DFT results

According to r²SCAN+U+rVV10, tetragonal Cl₅CoRb₃ (space group #140) has an electron DOS effective mass of 23 m_0, an effective density of states for electrons at T = 300 K of 2.7e+21 per cm³, a spacing of the two lowest conduction bands in the spin channel of the CBM of 0.03 eV, a hole effective mass m_p* of 7.3 m_0, a hole density-of-states effective mass of 10 m_0 and an effective density of states in the valence band at 300 K of 8e+20 per cm³.
According to r²SCAN+rVV10, C2H8NCl (space group P21/m) has an electron DOS effective mass of 0.91 m_0, an effective density of states for electrons at T = 300 K of 2.2e+19 per cm³, an energy distance from the lowest conduction band to the next of 0.72 eV, a hole effective mass m_p* of 6.0 m_0, a hole density-of-states effective mass of 10 m_0 and an effective density of states in the valence band at 300 K of 8.2e+20 per cm³.
According to r²SCAN, monoclinic Ba₂H₈O₈Sn (space group #14) has an electron DOS effective mass of 0.46 m_0, an effective density of states for electrons at T = 300 K of 7.8e+18 per cm³, an energy distance from the lowest conduction band to the next of 1.01 eV, a hole effective mass m_p* of 11 m_0, a hole density-of-states effective mass of 12 m_0 and an effective density of states in the valence band at 300 K of 1.1e+21 per cm³.
According to r²SCAN, triclinic F₆RuSr (space group #2) has an electron DOS effective mass of 3.5 m_0, an effective density of states for electrons at T = 300 K of 1.6e+20 per cm³, a spacing of the two lowest conduction bands in the spin channel of the CBM of 0.09 eV, a separation between the spin-up and spin-down conduction band minima of 1.87 eV, a hole effective mass m_p* of 31 m_0 and a hole density-of-states effective mass of 15 m_0.